trigonal Gd3YC2Te2 (P3m1) / r2SCAN meta-GGA / saturation magnetisation μ_0M_s 0.45 T / DOS spin polarization at E_F 22 %
orthorhombic LaIr2AlB (Cmcm) / r2SCAN meta-GGA / distance between the nearest iridium and boron atoms 1.93 Å / distance between the nearest iridium and aluminum atoms 2.58 Å / distance between the nearest lanthanum and boron atoms 2.85 Å
rhombohedral Rb2Na(CO3)2 (R-3m) / r2SCAN meta-GGA / electric field gradient V_zz at Rb 5.37 ×10²¹ V/m² / Rb quadrupolar asymmetry parameter η_Q 0.00 / absolute value of the nuclear quadrupole coupling constant of rubidium 17.3 MHz / Rb NQR frequency ν_NQR (highest line) 8.66 MHz / electric field gradient V_zz at Na 0.60 ×10²¹ V/m² / Na quadrupolar asymmetry parameter η_Q 0.00
orthorhombic Tl2PbBr4 (Pbam) / r2SCAN shifted to the HSE06 gap + SOC / refractive index n_a at 589 nm 2.42 / real part of the refractive index for E ∥ b at 589 nm 2.33 / refractive index at 589 nm for light polarized along c 2.40
BiSb3Te6 (P21/m) / r2SCAN+rVV10 / Te 5s orbital occupancy per atom 1.9 / Te 5s-band center vs. VBM (occupied states) -11.14 eV / Te 5p orbital occupancy per atom 4.3 / Te 5p-band center vs. VBM (occupied states) -2.64 eV
hexagonal Y3Mg3RhPdCu (P-6) / r2SCAN meta-GGA / C11 96.5 GPa / C12 57.3 GPa / C13 65.2 GPa / C33 95.2 GPa / C44 32.4 GPa
trigonal ZrVI6 (P-31m) / r2SCAN+U+rVV10 shifted to the HSE06 gap / computed absorption threshold measured from the band-gap energy 0.03 eV / direct-transition absorption onset at α = 10 × 10⁴ cm⁻¹ 2.22 eV / α at 589 nm (direct transitions only) 0.00 per μm / ideal solar cell efficiency for a 0.5 μm thick absorber with direct absorption only 18.0 %
tetragonal MgPt (P4/mmm) / r2SCAN meta-GGA / interband ε_2 at 3 eV 7.5 / interband ε_2 at 5 eV 4.8
monoclinic BaCuZnP2 (C2/m) / r2SCAN meta-GGA / DOS at the Fermi level 0.30 per eV per atom
orthorhombic LaYTe6 (Amm2) / r2SCAN+rVV10 / Te 5p orbital occupancy per atom 4.2 / barycentre of the filled part of the Te 5p band referenced to the Fermi energy -2.63 eV
tetragonal CaCoSn3 (I4mm), Mössbauer hyperfine parameters of 119Sn / r2SCAN meta-GGA / average isomer shift relative to CaSnO3 or SnO2 2.13 mm/s
monoclinic Th3BSe2 (C2/m) / r2SCAN+rVV10 / interband ε_2 at 3 eV 7.1 / interband ε_2 at 5 eV 8.6